Q: What does HSE06 level and multiphonon plus radiative capture, with detailed balance give for As in Al12Ga24N36?
A: The DLTS peak position is 396 K.

Q: What does HSE06 level and multiphonon plus radiative capture, with detailed balance give for the C point defect in the Al27Ga3In6N36 host?
A: The DLTS peak position is 741 K.